DFT results

bare W(110) versus methylated amorphous SiO2 (a model of SiOCH), with 2.8 Si-CH3 and 1.4 OH per nm², initial uptake of tricarbonyl(2,3-dimethylbutadiene)ruthenium with no inhibitor, precursor at 10 Pa | transition-state theory on optB88-vdW//r²SCAN+rVV10 (no better than guessing on published processes) (remark: r2SCAN+rVV10 missed its lab check on sticking probabilities; first steps on ideal surfaces, not a film's selectivity; one patch of a glass that a learned potential made; the slab may have a lower form; this approach missed its lab check on selectivity; uptake on SiOCH may be too low; uptake on W(110) may be too high) | decadic logarithm of the uptake rate ratio r(W(110))/r(SiOCH) at 150 °C: 10.5